We ran harmonic transition-state theory on rev-vdW-DF2 on the Nb(CH₃)₃Cl₂* → Nb(CH₂)(CH₃)₂Cl₂* + H* step on NbSi₂(101̄2) with Si termination and 9.8 H per nm² preadsorbed (slab cell with a surface area of 1.53 nm²) (remark: this method missed its lab check on clean surfaces' barriers; the layer rearranges into a higher form than its reference, and a lower one may exist; the surface itself rearranges; may be too fast, as any rise to the separated fragments isn't counted) and found that its log10 of the forward rate coefficient in s⁻¹ at 200 °C is 8.3, its log10 of the forward rate coefficient in s⁻¹ at 300 °C is 9.2 and its log10 of the forward rate coefficient in s⁻¹ at 400 °C is 9.8. When the reaction in water in which H₂O₂ oxidizes the Si–H bond of Si(SiH₃)₃–H (a molecular model of silicon) ([etchant] = 1 mol/L, no additional explicit waters, single-step oxidation) is calculated with DLPNO-CCSD(T)/CBS//B3LYP-D4 plus ωB97M-V/SMD solvation (remark: this method missed its lab check; a closed shell was kept, though an open one is lower; B3LYP-D4 and ωB97M-V disagree, so the saddle may be misplaced), the maximum Gibbs energy rise from the reactants or any minimum to a later transition state at 25 °C is 136.0 kJ/mol and the log10 of the reaction rate per bond in 1/s from the Eyring equation at 25 °C with 1 M etchant is -11.0. We ran DFT (LDA) on tetragonal P42/nmc HfO₂ with Mg substituting 6.25% of the cation sites and charge-compensating vacancies on 3.12% of the O sites (-2% biaxial strain relative to the polar phase's (001) plane, lowest-energy orientation for this phase, one Hf₃₀Mg₂O₆₂ SQS cell) (remark: the same calculation in r2SCAN+rVV10 missed its lab check; the tetragonal cell is distorted, and is tetragonal only on average) and found that its tr(ε^S)/3 (static, relative) is 28.8, its static εzz at fixed strain (z along both the film normal and the fourfold axis) is 20.8, its minimum principal value of the static relative permittivity tensor at fixed strain is 20.5, its intermediate principal clamped static permittivity ε^S is 30.5 and its highest principal component of the static clamped-strain permittivity is 35.5. We ran rev-vdW-DF2 on r2SCAN+rVV10 geometries on the reaction Zr-O + NH3 → Zr-NH2 + H-O of one molecule with one Zr-O bond in Zr₂Al₂O₇ in non-crystalline form (one Zr–O bond (2.17 Å, chosen for a low saddle-point energy), Zr under attack 7-fold coordinated by O, leaving O shared by 1 Al and 2 Zr at 99° and 138° to the bond) (remark: barely checked against measurements; a learned potential made the glass; probably about 0.2 eV too low, to judge by coupled cluster on molecules; the search is unsure in glasses with a metal; the attacked bond doesn't fully break) and found that its energy of the activated complex relative to the free gas and the bare glass is 1.26 eV and its transition-state energy above the molecule's lowest state beside the bond is 1.27 eV. We ran HSE06-D3//r2SCAN+rVV10 on CO adsorbed on amorphous Si₃N₄ with 4.3 F and 4.3 NH per nm² (coverage 0.86 per nm², reacted: its C on 1 N and 1 Si, inserted into a surface bond, and in the surface 1 Si-N bond opened) (remark: not checked against measurements; one small patch, and a learned potential made the glass; the surface is metastable, as it has a lower form; other products may be lower) and found that its reactive adsorption energy relative to the gas-phase molecule (negative = exothermic) is -0.58 eV. When WF₆ + GeH₄ → WHF₅ + GeH₃F (gas-phase ligand exchange) is calculated with ωB97X-D3(BJ), the activation entropy at 298 K and 1 bar relative to the separated reactants on the singlet surface is -127.9 J/(mol K) and the ZPVE term in the enthalpy barrier for the singlet channel with respect to infinitely separated reactants is 9.0 kJ/mol. When an O atom (neighbours Zn at 1.88 Å (which has 4 O), Zn at 1.90 Å (4 O), In at 2.15 Å (5 O); 3.49 Å from the defect) at an O vacancy holding one H (charge -1; as H on metal; the missing O was bonded to 3 In and 1 Zn; nearest metals In at 2.0 Å, Zn at 2.4 Å, In at 2.4 Å, In at 2.5 Å and Zn at 2.9 Å) in amorphous In-Ga-Zn-O (In:Ga:Zn = 2:1:3) is calculated with LAK ΔSCF on r2SCAN geometries (remark: not checked against measurements; a learned potential made the glass; metals trap two of the electrons, and in HSE06 such forms are almost never as stable as charge +1; includes a lasting rearrangement of the glass; without the cell's charged background, about 0.2 eV higher per unit of positive charge), the EB(O 1s) − ⟨EB(O 1s, defect-free film)⟩ is -0.41 eV. When a Ga atom (bonded to 5 O at 1.83 to 1.98 Å) in a-In-Ga-O (cation ratio In:Ga = 1:1) (non-defective cell, melt-quench realization 6) is calculated with HSE06 on r2SCAN geometries (remark: such values missed their lab check; a learned potential made the glass), the ⁷¹Ga quadrupole coupling constant (C_Q) is 29.0 MHz.